Calculated properties

Calculations on BaSr2Zn2Si2 (space group R-3m) with r2SCAN+rVV10 yield a number of electrons outside the atoms per formula unit of 0.44.
With r²SCAN, we obtain for Ni9Zr2Mg (space group P4/mmm, no. 123) a compression modulus of 173 GPa.
Calculations on Ag7Au3In2 (space group Cmmm) with r²SCAN yield an avg. Bader vol. (Ag) of 18.5 Å3, an avg. Bader vol. (Au) of 21.5 Å3 and an avg. Bader vol. (In) of 21.1 Å3.
With HSE, we obtain for CsZnAcF6 (space group Imma) a calculated smallest direct band-gap energy E_g,dir of 7.01 eV, a calculated fundamental gap including spin–orbit effects of 6.99 eV and a calculated lowest direct energy gap with spin–orbit effects of 7.01 eV.
With r2SCAN+rVV10 shifted to the HSE06 gap, we obtain for AgLaTe2 (space group P-42_1m, no. 113) a n_∞ of 2.92, an electronic contribution to the dielectric constant of 8.52, a n(589 nm) of 3.48, a Δn (long-wavelength limit) of 0.100, a birefringence Δn at 589 nm of 0.072 and a direct-transition absorption onset at α = 1 × 10⁴ cm⁻¹ of 1.99 eV.
Calculations on Ni2LaCaSb2 (space group P6_3/mmc, no. 194) with r²SCAN yield a bare intraband plasma frequency ħω_p of 3.22 eV, a lowest unscreened intraband plasma energy over electric-field directions of 1.22 eV, a lowest-energy plasmon of 13.07 eV, a plasmonic quality factor −ε_1/ε_2 at 633 nm of 0.01, an opaque-surface solar absorptance α_sol of 54 % and a daylight transmission at 10 nm thickness of 44 %.
Calculations on KVOF3 (space group C2/m) with r2SCAN+U yield a principal EFG component V_zz at the V site of -4.88 ×10²¹ V/m², a V quadrupolar asymmetry parameter η_Q of 0.20, an absolute value of the nuclear quadrupole coupling constant of vanadium of 6.14 MHz, a highest V NQR frequency of 1.31 MHz, a principal EFG component V_zz at the O site of -2.24 ×10²¹ V/m² and an O quadrupolar asymmetry parameter η_Q of 0.68.
With r²SCAN, we obtain for Ga2Ti5P2 (space group Cmce, no. 64) an absorption cross section per particle volume (C_abs/V) for a small sphere immersed in water, 400 to 700 nm of 14 μm²/μm³ and an absorption cross section per particle volume (C_abs/V) for a small sphere immersed in water, 700 to 1350 nm of 5.1 μm²/μm³.
With r²SCAN, we obtain for La6C2NF3 (space group C2/m) a bare plasma frequency ω_pl of 3.80 eV, an rms band velocity at the Fermi level of 5.47 ×10⁵ m/s, a product of electrical resistivity ρ and carrier mean free path λ of 19.5 ×10⁻¹⁶ Ω m², a minimum plasma frequency of 3.05 eV, a plasma frequency along the direction where it is highest of 4.17 eV and a best-axis ρλ of 16.6 ×10⁻¹⁶ Ω m².
With r²SCAN, we obtain for AuRhCa2 (space group P4/mmm, no. 123) an avg. Bader vol. (Ca) of 13.1 Å3, an avg. Bader vol. (Rh) of 29.6 Å3 and an avg. Bader vol. (Au) of 30.1 Å3.
With r²SCAN, we obtain for SrCaLa2Pt (space group P4/mmm) a Sr 4d projected DOS at the Fermi level (states/eV per Sr atom) of 0.77, a Ca 3d projected DOS at the Fermi level (states/eV per Ca atom) of 0.36, a La 5d projected DOS at the Fermi level (states/eV per La atom) of 1.39, a La 4f projected DOS at the Fermi level (states/eV per La atom) of 0.11 and a Pt 5d projected DOS at the Fermi level (states/eV per Pt atom) of 0.097.
Calculations on BiRhO3 (space group R3c) with r²SCAN yield a principal EFG component V_zz at the O site of 7.80 ×10²¹ V/m², an O quadrupolar asymmetry parameter η_Q of 0.16, an absolute value of the nuclear quadrupole coupling constant of oxygen of 4.83 MHz and a highest O NQR frequency of 1.44 MHz.
Calculations on Sc4MgIr5 (space group P4/mmm) with r²SCAN yield a bare intraband plasma frequency ħω_p of 5.26 eV, a lowest unscreened intraband plasma energy over electric-field directions of 5.19 eV, a plasmonic quality factor −ε_1/ε_2 at 633 nm of 0.69, an opaque-surface solar absorptance α_sol of 37 %, a daylight transmission at 10 nm thickness of 37 % and a mean interband ε″ (800–2500 nm) of 44.
Calculations on Sn2MnCl6 (space group P4_2/mnm, no. 136) with r2SCAN+U+rVV10 yield an in-plane (ab) hole effective mass of 3.3 m_e and an effective mass of holes in the c direction of 1.0 m_e.
With r²SCAN, we obtain for metascolecite (CaAl2Si3O10·2H2O) a hull distance of 21 meV per atom, a cohesive energy of 5.64 eV per atom and a density of 2.24 g/cm³.
Calculations on AgNaCl4 (space group P2_1/c, no. 14) with r2SCAN+rVV10 shifted to the HSE06 gap yield a calculated onset energy in excess of the band gap E_g of 0.19 eV, a direct-transition absorption onset at α = 10 × 10⁴ cm⁻¹ of 2.32 eV, a direct contribution to the absorption coefficient at 589 nm of 2.3 per μm and an ideal PCE at 0.5 μm absorber thickness (direct transitions only) of 20.3 %.
Calculations on SnZnIrRh (space group F-43m, no. 216) with r²SCAN yield a density of states at the Fermi level of 0.52 per eV per atom.
With r²SCAN, we obtain for CoFeSrSi2 (space group I-4m2, no. 119) a mean Fe spin magnetic moment including the spin polarization it induces of 1.17 Bohr magnetons and a mean Co spin magnetic moment including the spin polarization it induces of 0.54 Bohr magnetons.
Calculations on Ag8Zn4Bi (space group I4/mmm) with r²SCAN yield a rigidity modulus of 27.2 GPa, an E of 74.6 GPa, a lateral contraction ratio ν of 0.37, a density of 9.76 g/cm³, a bulk modulus B of 95.0 GPa and a universal anisotropy index A^U of 0.16.
Calculations on CaY2IrO6 (space group P21/c) with HSE yield a largest sphere-integrated Ir moment magnitude of 0.53 Bohr magnetons.
Calculations on Cr3In2O8 (space group C2/m, no. 12) with HSE yield a largest sphere-integrated Cr moment magnitude of 2.44 Bohr magnetons and a largest sphere-integrated O moment magnitude of 0.12 Bohr magnetons.
Calculations on Rh6Y2SiB (space group Fm-3m, no. 225) with r²SCAN yield an Y 4d orbital occupancy per atom of 1.8, an occupied Y 4d band center relative to the Fermi level of -2.49 eV, a Rh 4d orbital occupancy per atom of 8.4, an occupied Rh 4d band center relative to the Fermi level of -2.43 eV, a Si 3p orbital occupancy per atom of 2.6 and an occupied Si 3p band center relative to the Fermi level of -4.17 eV.
With r²SCAN, we obtain for Ga3Ni4Ti (space group P4/mmm, no. 123) an avg. Bader vol. (Ti) of 9.2 Å3, an avg. Bader vol. (Ni) of 12.8 Å3 and an avg. Bader vol. (Ga) of 12.4 Å3.
Calculations on RuPd7 (space group Fm-3m) with r²SCAN yield a magnetization M of 0.0 μB per atom.